DFT results

Ba₃Sr (space group Fm3̄m) by PBEsol → DOS near EF (about ±0.2 eV) 1.445 states/eV per atom, mean Fermi velocity ⟨vF⟩ 2.652 10⁵ m/s
(101̄0) delta′-NbN surface (space group P6₃/mmc), film 12.8 angstroms in thickness by PET-MAD-S 1.6 (machine-learned potential) → surface energy γ 2.35 J/m2
(100) FeNiSi₂ surface (space group P2₁), film 13.4 angstroms in thickness by PBE (remark: doubtful) → work function φ 4.60 eV
(010) β-TaNO surface, film 10.1 angstroms in thickness by PW91 (remark: doubtful: it includes the strain energy of another functional's geometry) → surface energy γ 3.00 J/m2
SnBiSbTe₄ (space group R3m), freestanding sheet, 1L nanosheet by LDA (remark: doubtful) → ionization energy 4.78 eV
MnFePd₆ (space group Fm3̄m), neutral Pd on the Mn site, 32-atom simulation cell by r2SCAN → DOS near EF (about ±0.4 eV) 0.734 states/eV per atom, spin polarization near EF -40.00 %, total magnetization of the cell 33.77 Bohr magnetons, max. atomic spin moment ms 4.162 Bohr magnetons
SnSi₃C₄ (space group P4̄3m) by PET-MAD-S 1.6 (machine-learned potential) → polycrystalline longitudinal sound velocity 9.454 km/s, transverse elastic wave velocity in the polycrystal 5.909 km/s, Debye temperature derived from elastic moduli 854.5 K
(100) Y₂AlSnGe₂ surface (space group C2/m), film 5.2 angstroms in thickness by PBE → surface energy γ 1.02 J/m2